H-terminated Si(100)-(2×1) (one H per dimer atom), etch step (*Si)2(*SiH)SiF + HF(g) + H2O(g) → (*Si)2SiF2 + *SiH2 + H2O(g) (HF breaking the Si-Si dimer bond, with H2O as the proton's relay; biaxially strained by -2%), in-plane cell area of 1.14 nm² by r2SCAN+rVV10 → new Si-F bond length in the product 1.60 Å, new Si-H bond length in the product 1.48 Å
OH-functionalized amorphous SiO2 at 4.1 OH/nm², etch step (*O)2SiF2 + CHF3(g) → (*O)SiF3 + *OCHF2 (CHF3 breaking the Si-O back bond; once the site has reacted with 1 HF), 1.45 nm² slab cell, reaction at the Si with starting bonds of 1.57 and 1.58 Å to F and 1.60 and 1.61 Å to O, of which the 1.61 Å one is cleaved by r2SCAN+rVV10 (remark: one patch of a glass that a learned potential made; one site of one small amorphous model; the surface is metastable, as it has a lower form) → new Si-F bond length in the product 1.58 Å, new O-C bond length in the product 1.37 Å
a-Si3N4 with 4.3 NH2/nm² and 4.3 NH/nm², etch step (*N)3Si(NH2) + HF(g) → (*N)3SiF + NH3(g) (HF replacing NH2, with a neighbouring group of the surface as the proton's relay), Si site with initial Si-N bond lengths of 1.72, 1.75, 1.77 and 1.77 Å, cleavage of the 1.72 Å bond, 1.16 nm² surface cell by r2SCAN+rVV10 (remark: its edge-sharing tetrahedra may be unusually reactive; one patch of a glass that a learned potential made; one site of one small amorphous model; the surface is metastable, as it has a lower form) → new Si-F bond length in the product 1.61 Å, new N-H bond length in the product 1.01 Å
amorphous HfO2 with 6.7 F per nm², reaction SiMe3(NMe2) → SiMe3* + NMe2* (SiMe3(NMe2) = (dimethylamino)trimethylsilane), 1.19 nm² cell by r2SCAN+rVV10 (remark: one patch of a glass that a learned potential made; the slab has a lower form) → Si–F bond length of the newly formed bond in the product 1.67 Å, N–Hf bond length of the newly formed bond in the product 2.19 Å
Si0.5Ge0.5(100)(2×1) with two F per dimer (one on each atom), etch step (*Si)SiF3 → *SiF + SiF2(g) (SiF2 leaving; once the site has reacted with 2 F2), at the Si that starts bonded to F at 1.56, F at 1.58, F at 1.59 and Si at 2.34 Å, whose 1.59 Å bond breaks, whose 2.34 Å bond breaks, 1.22 nm² cell by r2SCAN+rVV10 (remark: may include the relief of strain in an etched pit; one random arrangement of the alloy) → new Si-F bond length in the product 1.60 Å